Calculated properties

Task: estimate the r²SCAN result for interstitial B at the Σ5 (310)[001] symmetric tilt grain boundary in CsCl-type NiAl (one B atom per 0.52 nm² of boundary, pulled along its normal at 0 K with the lateral lattice held, 112-site bicrystal 5.7 Å across at its narrowest with boundaries 13 Å apart, strain counted from the clean bicrystal's length) (remark: not fully relaxed).
Answer: maximum void radius (center to nearest nucleus) at 21% strain 3.3 Å and maximum sideways shift between adjacent atoms at a strain of 21% 1.9 Å

Task: estimate the r²SCAN result for P segregated to a substitutional site at the Σ5 (310)[001] STGB in fcc Cu (one P atom per 0.20 nm² of boundary, pulled along its normal at 0 K with the lateral lattice held, 40-site bicrystal 3.6 Å across at its narrowest with boundaries 12 Å apart, strain counted from the clean bicrystal's length) (remark: not fully relaxed).
Answer: maximum void radius (center to nearest nucleus) at 21% strain 3.1 Å and maximum sideways shift between adjacent atoms at a strain of 21% 2.1 Å